Calculated properties

r2SCAN gives an O atom (bonded to 1 In and 2 Zn; to 2 In and 2 Zn without the defect; 2.53 Å from the defect) at an O vacancy with two H 4.3 Å away (charge 0; as two H on metals; the missing O was bonded to 4 In; the metals nearest to the vacant site are In at 2.2 Å, In at 2.7 Å, In at 2.7 Å, In at 2.9 Å and Zn at 3.0 Å) in amorphous In-Zn oxide (In:Zn = 1:2) (remark: such values missed their lab check; a learned potential made the glass; includes a lasting rearrangement of the glass; the sign means little, as η is near 1) a quadrupole coupling C_Q of ¹⁷O of 4.40 MHz and a field-gradient asymmetry η of 0.91.
harmonic transition-state theory on r2SCAN+rVV10//rev-vdW-DF2 predicts that the reaction Al(C2H5)(dmap)* → Al(C2H5)* + dmap* on Al/Cu-terminated η2-CuAl(001) (axes b < c < a) (dmap: 1-dimethylamino-2-propoxide) (remark: the same calculation in rev-vdW-DF2 missed its lab check on barriers; DFT didn't follow the whole path) has a log10 of the forward rate constant in s⁻¹ (200 °C) of 1.7, a log10 of the forward rate constant in s⁻¹ (300 °C) of 3.6, a log10 of the forward rate constant in s⁻¹ (400 °C) of 5.0 and a log10 of the backward rate constant in s⁻¹ (300 °C, per site at unit coverages) of 8.1.
RPBE//rev-vdW-DF2 predicts that the reaction AlH3(N(CH3)3)* → AlH3* + N(CH3)3* on Al-terminated RuAl(100) precovered with 2.5 (EtCp) per nm² (1.61 nm² cell) (remark: the barrier may be too high, as the path starts above the reactants' lowest state; the layer rearranges into a higher form than its reference, and a lower one may exist; the search may have missed a lower arrangement of the layer; any barrier to entering the layer is left out; only an estimate, as no saddle converged) has an energy of the transition state relative to the gas-phase reactant of 0.68 eV.
r2SCAN+rVV10//rev-vdW-DF2 gives the reaction Ti(CH3CH(CH3)O)4* → Ti(CH3CH(CH3)O)3(CH3C(CH3)O)* + H* on Si-terminated C54-TiSi2(111) precovered with 7.7 CH3 per nm² (1.82 nm² cell) (remark: the same calculation in rev-vdW-DF2 missed its lab check on clean surfaces' barriers; the surface itself rearranges; a lower path may have been missed) an energy of the transition state relative to the gas-phase reactant of 1.29 eV.
r2SCAN gives a Zn atom (with a share of the trapped electrons; neighbours O at 1.99 and 2.04 Å; nearest metal Zn at 2.38 Å; 2.75 Å from the defect) at interstitial H (charge -1; as a hydroxyl; nearest metals Ga at 2.4 Å, Zn at 2.6 Å, Zn at 2.7 Å, Zn at 3.1 Å and Ga at 3.2 Å) in amorphous Ga-Zn-O with Ga:Zn = 2:1 (remark: such values missed their lab check; a learned potential made the glass; metals trap two of the electrons) a quadrupole coupling C_Q of ⁶⁷Zn of 37.7 MHz and a field-gradient asymmetry η of 0.39.
HSE06 predicts that missing O atom near the interface of amorphous La₂O₃ with amorphous HfO₂ (0.5 Å into the amorphous HfO2 from interface 1, total charge +1, reaction: H in the O vacancy → the vacancy + H on a nearby anion) (remark: one path at one site in one model; not checked against measurements) has a reaction energy (final less initial state) of 2.65 eV.
HSE06 predicts that Sn on Y's site in cubic Y2O3 (Ia-3) (on the Y site with 6 O neighbours at a mean 2.28 Å, net spin 0 μB at charge +1 and 1 μB at charge 0) (remark: one charge is never the lowest (negative U); the host also self-traps holes; such energies were too low in their lab check) has a vertical emission energy if radiative (hole capture at charge 0) of 2.90 eV.
rev-vdW-DF2 gives an ordered monolayer of the thiol C6H6S (R-SH → RS* + ½ H2, R = phenyl) on bare (100) surface of TiC (3.57 molecules per nm², 1 per cell) (remark: this kind of calculation missed its lab check; such tilts were far too large) a tilt of the tails from the surface normal of 48 degrees.
LAK on r2SCAN geometries predicts that an O atom (bonded to 1 In and 2 Ga at 1.83 to 2.15 Å) (the lower in coupling of 2 such) in amorphous In-Ga-O with In:Ga = 2:1 (defect-free, quenched sample 7) (remark: such values missed their lab check; a learned potential made the glass) has a quadrupole coupling C_Q of ¹⁷O of -3.45 MHz.
harmonic transition-state theory on rev-vdW-DF2 predicts that the reaction Hf(N(CH3)2)2(NH2)(Cp)* → Hf(N(CH3)2)2(Cp)* + NH2* on Hf/N-terminated HfN(100) (remark: this method missed its lab check on barriers) has a log10 of the forward rate constant in s⁻¹ (200 °C) of 4.2, a log10 of the forward rate constant in s⁻¹ (300 °C) of 5.8, a log10 of the forward rate constant in s⁻¹ (400 °C) of 7.0 and a log10 of the backward rate constant in s⁻¹ (300 °C, per site at unit coverages) of 6.8.
transition-state theory on HSE06-D3(BJ)//r2SCAN+rVV10 predicts that the reaction O-Hf(NEt2)3* + H → O-Hf(NEt2)2* + HNEt2 (ligand's removal by a hydrogen atom; following O-H* + Hf(NEt2)4 → O-Hf(NEt2)3* + HNEt2; the grafted Hf is bonded to one O and one OH of the surface) on α-cristobalite SiO₂(101) terminated by 4.9 non-geminal single silanol groups per nm² (1.63 nm² cell) (remark: not checked against measurements; a lower path may exist) has a log10 of the rate of crossing the barrier in s⁻¹ (from the gas at 1 Torr, per free site, 100 °C) of -0.8, a log10 of the rate of crossing the barrier in s⁻¹ (from the gas at 1 Torr, per free site, 200 °C) of 0.5, a log10 of the rate of crossing the barrier in s⁻¹ (from the gas at 1 Torr, per free site, 300 °C) of 1.3 and a log10 of the rate of crossing the barrier in s⁻¹ (from the gas at 1 Torr, per free site, 400 °C) of 1.9.
DD-PBE0 on HSE06 geometries predicts that the (N_O–Ca_Ga) defect complex in β-gallium(III) oxide (charge +3, spin 1/2, on the O site with 3 Ga at a mean 1.91 Å and the Ga site with 6 O at a mean 2.00 Å, about C1 symmetry, nucleus: Ga with 5 O at 1.84 to 2.15 Å, 2.72 Å from the atom with the most spin) (remark: the isotropic part lacks core polarization) has an isotropic ⁶⁹Ga hyperfine coupling a of 15.3 MHz and an axial ⁶⁹Ga hyperfine coupling b (A∥ = a + 2b) of 1.89 MHz.
rev-vdW-DF2 predicts that the reaction Si2Cl6* → 2 SiCl3* on Ni-terminated δ-Ni2Si(100) (axes b < a < c) precovered with 1.9 PF3 per nm² (1.05 nm² cell) (remark: this method missed its lab check on clean surfaces' barriers; close to its periodic image, so may depend on the cell's size; only an estimate, as no saddle converged; the clean surface's value is doubtful) has an energy of the transition state less that on the clean surface, both relative to the gas of 0.20 eV.
r2SCAN molecular dynamics predicts that one impact of a neutral 25 eV Kr atom on GaN (0001) bearing three Cl atoms for each four Ga atoms of the top layer (incident along the normal, on a line that passes 1.42 Å from Cl 1.8 Å above the top and 0.16 Å from Ga 0.1 Å below the top, slab at 0 K, depths below the host's highest atom, negative above it) (remark: one trajectory, not a mean) has a kinetic energy of the projectile (at 1.3 fs) of 25.03 eV, a kinetic energy of the projectile (at 9.8 fs) of 24.97 eV, a kinetic energy of the projectile (at 18.4 fs) of 24.18 eV, a kinetic energy of the projectile (at 27.1 fs) of 21.06 eV, a kinetic energy of the projectile (at 38.2 fs) of 14.85 eV and a kinetic energy of the projectile (at 51.4 fs) of 11.27 eV.
r2SCAN+rVV10 on rev-vdW-DF2 geometries gives an ordered monolayer of the carboxylic acid C12H25NO2 (R-COOH → RCOO* + ½ H2, R = 11-aminoundecyl) on bare Ir(111) surface (remark: not checked against measurements; a thicker slab probably binds a little more strongly; a small difference, which magnifies errors) a reaction energy per added molecule (on going from 3.93 to 4.49 per nm², negative if favourable) of -2.1 eV and a reaction energy per added molecule (on going from 4.49 to 5.24 per nm², negative if favourable) of -1.3 eV.
RPBE//rev-vdW-DF2 gives the elementary step Hf(CH₃)₂* + H* → Hf(CH₃)* + CH₄* on HfSi(210) with Si termination (b < c < a setting) (remark: the saddle is only one stage's, and another may be higher; a lower minimum lies just before the saddle; DFT didn't follow the whole path) an activation barrier from the separately adsorbed reactants of 0.94 eV.
PBE0-D3(BJ)//ωB97X-D3(BJ) gives the gas-phase dissociation MgCp(SiMe3) → Mg(SiMe3) + Cp (remark: not checked against measurements) a bond dissociation energy at 0 K of 3.49 eV.
r2SCAN+rVV10 gives the reaction As(CH3)3(g) → As(CH3)2* + CH3* (dissociative adsorption) at the two atoms of one dimer (bare As and bare As) on bare (001) face of GaAs with the β-type centered (4×4) reconstruction (the dimer is the middle one of its block, 1.28 nm² cell) (remark: the saddle covers only part of the step; the saddle may be that of another motion) a zero-point correction to the activation barrier (from the adsorbed state) of -0.18 eV and a zero-point correction to the transition-state energy (relative to the separated reactants) of -0.16 eV.
r2SCAN on r2SCAN+rVV10 geometries gives a free-standing (101) film of 6 cation layers cut from tetragonal (P42/nmc) Hf0.5Zr0.5O2 (indexed on a 3.6 × 3.6 × 5.2 Å cell, Hf and Zr in alternate planes, bare, doped with 1 Be for Hf and 1 O vacancy per 45 Å² cell, dopants in the outermost cation layer) (remark: not checked against measurements; the doped film is only metastable) a solution energy (taking up wurtzite BeO and giving off monoclinic HfO2) of 0.911 eV per Be and a change on doping in the vacuum-level step (face near the dopants minus far face) of -0.06 eV.
CCSD(T)//ωB97X-D3(BJ) predicts that the gas-phase dissociative electron attachment e⁻ + BMe(NMe2)2 → B(NMe2)2 + CH3⁻ (remark: not checked against measurements) has a thermochemical threshold energy at 0 K of 4.21 eV.
r2SCAN+rVV10 predicts that the reaction Cl(g) → Cl(surface) on initially clean Ge(100)-p(2×2) with buckled dimers after adsorption of 7.8 Cl atoms per nm² (1.28 nm² cell) (remark: this method missed its lab check on metals; a rebuilt layer, which a real surface needn't reach) has a mean reaction energy (from zero up to this coverage) of -3.29 eV.
r2SCAN molecular dynamics gives the recoil ejection of GaF from the surface of initially bare amorphous InGaZnO4, then modified (O replaced by 2 F: 3.4 per nm²) (kick along the outward normal to the group GaF as a whole with ligands that it shared with its neighbours, which has 2 Ga-O, 2 Ga-F and 1 F-Zn bonds to the surface and whose Ga lies 1.52 Å below the highest atom, 1.16 nm² cell at 0 K, one trajectory after a recoil of 14.89 eV, the departing fragment being the kicked atoms with any ligands that hung on them, less any that have broken away) (remark: a learned potential made the glass) a rise of the departing fragment (at 9.38 fs) of 0.52 Å, a rise of the departing fragment (at 20.16 fs) of 1.05 Å, a rise of the departing fragment (at 32.39 fs) of 1.56 Å, a rise of the departing fragment (at 45.83 fs) of 2.05 Å, a rise of the departing fragment (at 61.88 fs) of 2.53 Å and a rise of the departing fragment (at 83.93 fs) of 3.00 Å.
r2SCAN molecular dynamics predicts that one impact of a neutral 25 eV Cl atom on clean Cu(111) surface (incident along the normal, aimed at a point 0.1 Å from the highest Cu atom, on a line that passes 0.10 Å from Cu at the top and 1.36 Å from Cu 2.1 Å below the top, slab at 0 K, depths below the host's highest atom, negative above it) (remark: one trajectory, not a mean) has a kinetic energy of the slab (at 0.7 fs) of 0.00 eV, a kinetic energy of the slab (at 5.9 fs) of 0.00 eV, a kinetic energy of the slab (at 11 fs) of 0.00 eV, a kinetic energy of the slab (at 16.5 fs) of 0.91 eV, a kinetic energy of the slab (at 18.7 fs) of 5.61 eV and a kinetic energy of the slab (at 32.6 fs) of 16.38 eV.
PBEsol on r2SCAN geometries gives Li interstitial in a-GeS₂ (Fermi level at mid-gap) (remark: not checked against measurements; a learned potential made the glass; the cell was lower at charge 0, which isn't counted; the guest binds to a flaw of the glass in some cells) a most stable charge state of 1 e.